Simulation summary

Crystal; System; Functional; Remark; log10[uptake rate on Co(0001) / uptake rate on SiO2] at 150 °C; log10[uptake rate on Co(0001) / uptake rate on SiO2] at 250 °C
clean Co(0001) vs. amorphous SiO2 with 4.1 OH/nm²; "initial uptake of HfCl4 after the inhibitor (dimethylamino)trimethylsilane (100 Pa; a layer with a one-molecule gap in each cell wherever it stays), gas-phase precursor at a pressure of 10 Pa"; transition-state theory on optB88-vdW//r2SCAN+rVV10 (no better than guessing on published processes); "r2SCAN+rVV10 missed its lab check on sticking probabilities; first steps on ideal surfaces, not a film's selectivity; one patch of a glass that a learned potential made; the slab has a lower form; this approach missed its lab check on selectivity; uptake on Co(0001) may be too high; uptake on SiO2 may be too high"; 0.4; 1.0